Simulation summary

compound & symmetry & functional & result \\
\hline
VTaBa$_2$O$_6$ & I4/mmm & r²SCAN+U & stiffness matrix element C$_{11}$ 334 GPa; stiffness matrix element C$_{12}$ 98.7 GPa; stiffness matrix element C$_{13}$ 93.7 GPa; stiffness matrix element C$_{33}$ 278 GPa; stiffness matrix element C$_{44}$ 94.9 GPa; stiffness matrix element C$_{66}$ 109 GPa \\
Zn$_5$Ni$_6$Si & Immm & r2SCAN & stiffness matrix element C$_{44}$ 119 GPa; stiffness matrix element C$_{55}$ 73.7 GPa; stiffness matrix element C$_{66}$ 105 GPa \\
Ag3VSe3S & R3m & r²SCAN+rVV10 & stiffness matrix element C$_{11}$ 33.2 GPa; stiffness matrix element C$_{12}$ 16.5 GPa; stiffness matrix element C$_{13}$ 22.3 GPa; stiffness matrix element C$_{33}$ 35.8 GPa; stiffness matrix element C$_{44}$ 12.8 GPa; stiffness matrix element C$_{14}$ 5.6 GPa \\
C$_2$H$_6$OS & P2$_1$/c & r²SCAN+rVV10 & stiffness matrix element C$_{44}$ 2.5 GPa; stiffness matrix element C$_{55}$ 7.9 GPa; stiffness matrix element C$_{66}$ 7.7 GPa; stiffness matrix element C$_{15}$ -0.8 GPa; stiffness matrix element C$_{25}$ 0.4 GPa; stiffness matrix element C$_{35}$ -0.8 GPa \\
Sr3Pd4Si4 & Immm & r2SCAN & stiffness matrix element C$_{11}$ 146 GPa; stiffness matrix element C$_{12}$ 47.7 GPa; stiffness matrix element C$_{13}$ 76.1 GPa; stiffness matrix element C$_{22}$ 118 GPa; stiffness matrix element C$_{23}$ 62.3 GPa; stiffness matrix element C$_{33}$ 155 GPa \\
InAg$_3$Sr & Cm & r2SCAN & stiffness matrix element C$_{44}$ 5.9 GPa; stiffness matrix element C$_{55}$ 22.0 GPa; stiffness matrix element C$_{66}$ 22.7 GPa; stiffness matrix element C$_{15}$ -2.1 GPa; stiffness matrix element C$_{25}$ -3.1 GPa; stiffness matrix element C$_{35}$ -7.4 GPa \\
C12H11ClN4O & P-1 & r²SCAN+rVV10 & stiffness matrix element C$_{45}$ 4.2 GPa; stiffness matrix element C$_{46}$ -0.5 GPa; stiffness matrix element C$_{56}$ -4.5 GPa \\
Ni$_5$La$_9$O$_{19}$ & Fmm2 & r²SCAN+U & stiffness matrix element C$_{44}$ 47.7 GPa; stiffness matrix element C$_{55}$ 61.0 GPa; stiffness matrix element C$_{66}$ 88.4 GPa \\